We ran PBEsol on GaPtCaBa (R3m) and found that its electronic density of states near the Fermi level (within about 0.2 eV) is 0.910 states/eV per atom, its GH is 9.51 GPa, its VRH Young's modulus is 25.05 GPa, its elastic modulus C11 is 63.95 GPa, its elastic modulus C12 is 35.97 GPa and its elastic modulus C13 is 10.75 GPa.